Formula & System & Theory & Remark & Built-in voltage (top electron barrier minus bottom, at zero displacement field) [V] \\
\hline
(001)-oriented polar orthorhombic Hf$_{0.5}$Zr$_{0.5}$O$_{2}$ (space group Pca2_1) between short-circuited (110)-oriented molybdenum electrodes & thickness: 8 cation planes, alloy: ordered, electrodes: bcc Mo strained to the film, model: abrupt, single-domain, P reference: cubic fluorite, top interface: 1/6 added O per outermost cation & TASK on r²SCAN+rVV10 geometries & not checked against measurements; such voltages were far off in lab checks, mostly with the wrong sign & -0.10 \\
zero-bias junction of w-Al$_{0.67}$Sc$_{0.33}$N(0001) with Ti-terminated TiN(111) on both sides & 8 cation planes thick, ordered alloy with zigzag chains of the rarer cation, rock-salt TiN strained to fit the film, abrupt single-domain model, with 1 N added for each outermost cation at its top interface & LDA on r²SCAN+rVV10 geometries & not checked against measurements; the electrode is strained by up to 5.6%; an electrode reconstructed; such voltages were far off in lab checks, mostly with the wrong sign & 0.84 \\